{"compound": "AgAl8", "space_group": "I4/mmm", "method": "r2SCAN", "a [angstrom]": 8.526, "cell length c [angstrom]": 3.994, "ρ [g/cm^3]": 3.704, "average nearest-neighbor distance ⟨dNN⟩ [angstrom]": 2.828, "shortest interatomic distance [angstrom]": 2.827}
{"compound": "Y₂PTe", "space_group": "R3m", "system": "S-on-P substitution (SP), with 14.3% sulfur", "method": "r2SCAN", "a [angstrom]": 4.074, "cell length c [angstrom]": 21.66, "average distance from the dopant site to its 6 nearest neighbors [angstrom]": 2.813, "ΔV_atom/V_atom [%]": -0.539}